Simulation summary

r2SCAN predicts that N diffusion along the Σ9 (114)[1-10] symmetric tilt grain boundary in bcc Mo (remark: this method missed its lab check) has an interstitial N migration energy along [1-10] of 1.31 eV and an interstitial N migration energy along [22-1] of 2.92 eV.
r2SCAN predicts that diffusion of nitrogen atoms through the body-centred cubic tantalum lattice (remark: this method missed its lab check) has a ΔE_m, N interstitial of 1.55 eV.